| Crystal | Symmetry | Method | Calculated band gap Eg [eV] |
|---|---|---|---|
| MnAs2O6 | P-31m | r²SCAN | 2.10 |
| RaBaBr4 | P21/m | HSE | 5.46 |